First-principles data

CrO₆W (P4/mmm, No. 123), on the lattice of WMoO6; PBE; magnetic moment per atom: 0.03 μB/atom
Mo3VTe8 (P-6m2); r²SCAN; magnetic moment per atom: 0.08 μB/atom
C₂GeMn₆Zn (P4/mmm, No. 123); PW91; magnetic moment per atom: 0.91 μB/atom
NaKMnF4 (I4mm); vdW-DF; magnetic moment per atom: 0.71 μB/atom
AuMn₂O₄Ti (Pmmm, No. 47); LDA; magnetic moment per atom: 1.17 μB/atom
chromium thiophosphate (C2/m, No. 12), -2.25% biaxial strain in the (001) plane; RPBE; magnetic moment per atom: 0.50 μB/atom
CGeSnV (P3m1, No. 156); PBE; magnetic moment per atom: 0.36 μB/atom
LaNiO₄Sc (I4mm, No. 107); PBEsol; magnetic moment per atom: 0.06 μB/atom